formula & system & functional & remark & net Cu growth per cycle (200 °C) [atoms/nm²] & net Cu growth per cycle (300 °C) [atoms/nm²] & net Cu growth per cycle (400 °C) [atoms/nm²] \\
\hline
thermal ALD of Cu on Cu(111) from Cu(dmap)2, then B2H6 & doses: 10 Pa for 2 s then 100 Pa for 10 s, with 5 s purges, dmap: 1-dimethylamino-2-propoxide & a mean-field microkinetic model on rev-vdW-DF2 (worse than guessing on published processes) & this model missed its lab check; the precursor already loosens a ligand as it lands; the model has no sink for the precursor's carbon, so any that stays limits growth; unlimited, CVD-like growth from an endless supply of gas, with solid B favoured & 14000 & 130000 & 120000 \\